Simulation summary

Within ωB97X-D3(BJ), gaseous SnF4⁻ (doublet, anion of: tin tetrafluoride) is found to have a Hirshfeld charge on the Sn atom of 0.48 e, a least positive Hirshfeld charge on one F atom of -0.38 e, a most positive Hirshfeld charge on one F atom of -0.35 e, a Hirshfeld spin population on the Sn atom of 0.61, a lowest Hirshfeld spin population on one F atom of 0.04 and a highest Hirshfeld spin population on one F atom of 0.15. Within r2SCAN + Landauer transport, Mg at the (10-12)[1-210] symmetric tilt grain boundary in hcp Ru (substituting for Ru, 2.92 solute atoms per nm²) (remark: this method missed its lab check on pure metals' clean boundaries; may not be converged) is found to have a specific resistance added to the clean boundary's of 0.075 fΩ m², a specific resistance of 0.620 fΩ m², a mean electron reflection probability of 51.9 % and a Landauer conductance per area of 0.8374 ×10¹⁵ S/m². Within RPBE//rev-vdW-DF2, CH3C(CH2)NCHC surface species on a NiSi2(111) slab with silicon termination (remark: the same calculation in rev-vdW-DF2 missed its lab check) is found to have a formation energy (against CH4(g), NH3(g) and H2(g)) of 7.88 eV. Within r2SCAN, cubic Ir (space group Fm-3m) (in biaxial tension in (110), equal strains in the plane, free along its normal) (remark: past the first instability in r2SCAN) is found to have a mean in-plane true stress (at 8% biaxial strain) of 42.7 GPa, a mean in-plane true stress (at 10% biaxial strain) of 47.3 GPa, a mean in-plane true stress (at 12% biaxial strain) of 50.1 GPa, a mean in-plane true stress (at 14% biaxial strain) of 51.0 GPa, a mean in-plane true stress (at 16% biaxial strain) of 50.1 GPa and a mean in-plane true stress (at 18% biaxial strain) of 48.1 GPa. Within PBEsol on HSE06 geometries, the complex formed by substitutional aluminum and substitutional sulfur (Al_Si–S_Si) in Si-I (charge 0, spin 1/2, about Cs symmetry, nucleus: Si with 3 Si at 2.32 Å, with the most spin) (remark: the isotropic part lacks core polarization) is found to have an isotropic ²⁹Si hyperfine coupling a of -77.2 MHz and an axial ²⁹Si hyperfine coupling b (A∥ = a + 2b) of -28.2 MHz. polar orthorhombic (Pca21) Hf0.5Zr0.5O2 with Ce on 9.38% of the cation sites (stress-free, one quasi-random Zr15Hf14Ce3O64 cell, lowest unconstrained path found for polarization reversal in 32 formula units) was studied in r2SCAN+rVV10 (remark: not checked against measurements; may be too low; the saddle is unconfirmed), where its switching barrier equals 40.1 meV per formula unit. Within r2SCAN+rVV10, the reaction Mo* + 5 CO(g) → Mo(CO)5(g) at the added Mo atom (originally bonded to 4 Mo) on Mo(110) surface with an adatom (1.75 nm² cell) (remark: not checked against measurements) is found to have an overall reaction energy per atom removed of -4.35 eV. Within PBEsol, polar orthorhombic (Pca21) Hf0.5Zr0.5O2 with Si on 6.25% of the cation sites (stress-free, one quasi-random Hf15Zr15Si2O64 cell, uniform polarization reversal with the polar and spacer layers swapping roles) (remark: the same calculation in r2SCAN+rVV10 missed its lab check; another path to the same state is lower; real films switch at far lower fields) is found to have an intrinsic coercive field from the path's steepest slope (forward) of 8.2 MV/cm and an intrinsic coercive field from the path's steepest slope (backward) of 8.9 MV/cm. monoclinic Hf0.5Zr0.5O2, space group P21/c, doped with ytterbium (12.5% of cation sites) and containing 3.12% compensating oxygen vacancies (stress-free, one quasi-random Hf14Zr14Yb4O62 cell) was studied in r2SCAN+rVV10 (remark: not checked against measurements), where its shortest edge of the pseudocubic cell equals 5.166 Å, its middle edge of the pseudocubic cell equals 5.203 Å and its longest edge of the pseudocubic cell equals 5.321 Å. the reaction Al(C2H5)2(EtCp)* → Al(C2H5)2* + (EtCp)* on Al/Ni-terminated NiAl(110) was studied in RPBE//rev-vdW-DF2 (remark: this method puts whole depositions too far uphill; a bond is so stretched that an adsorbate may be little more than its pieces), where its reaction energy (each species adsorbed separately) equals -0.42 eV. An O atom (bonded to 1 W at 1.98 Å and 3 Hf at 2.16 to 2.55 Å; 2.2 Å into the amorphous HfO2 from the electrode's outer plane) in a stack of pair of W(110) electrodes separated by amorphous HfO2 was studied in r2SCAN ΔSCF (remark: atoms' shifts narrowly missed their lab check; one small model of the interface; the stack has a lower, rebuilt form; the oxide's binding energies are probably too high), where its core-level O 1s binding energy (from the Fermi level, calibrated to one measured line) equals 530.64 eV. Within HSE06, arsenic substituting for zirconium (As_Zr) in monoclinic ZrO2 (in its lowest form at each charge) (remark: not checked against measurements) is found to have a transition level above valence band (+1/-1) of 2.38 eV, a pressure coefficient of the transition level's height above the valence band (+1/-1) of 30 meV/GPa and a pressure coefficient of the transition level's depth below the conduction band (+1/-1) of -34 meV/GPa. Within PBEsol, the complex formed by nitrogen substituting for selenium and tantalum substituting for tungsten (N_Se–Ta_W) in 2H-WSe2 (2H polytype, at the measured lattice, charge -1, Cs symmetry, local vibrational mode: the 3rd highest of 4) is found to have a harmonic wavenumber of 553 cm-1. P42/nmc tetragonal Hf0.5Zr0.5O2, Er on 6.25% of cation sites, compensating O vacancies on 1.56% of O sites (stress-free, one quasi-random Hf15Zr15Er2O63 cell) was studied in r2SCAN+rVV10, where its density equals 8.382 g/cm³ and its effective polar phonon frequency equals 202 cm-1. 1,3-diisopropylimidazol-2-ylidene adsorbed on amorphous SiO2 with 4.1 OH per nm² (1.45 nm² cell, gas at 10 Pa) was studied in transition-state theory on r2SCAN+rVV10 (remark: not checked against measurements; one patch of a glass that a learned potential made; the slab has a lower form), where its log10 of the equilibrium fractional coverage by the intact molecule, ignoring reactions (250 °C) equals -0.1. Within r2SCAN+rVV10, single Na atom on freestanding monolayer 1H-WSe2 with a V_W defect (where it lands from above) (remark: this method missed its lab check) is found to have a height above the sheet's mid-plane of 3.57 Å.